At the DFT-PBEsol level, a BiAuBaSe3(1 0 0) slab (P21/m) (slab thickness = 8.4 Å) shows a γ_surf of 0.44 J/m^2.
According to DFT-PBEsol, a ZnKP(11-20) slab (P-6m2) (slab thickness = 10.1 Å) has a γ_surf of 0.59 J/m^2.